We ran rev-vdW-DF2 on Sn2PtS6 [C2/m] and found that its average electron effective mass is 0.44 mₑ.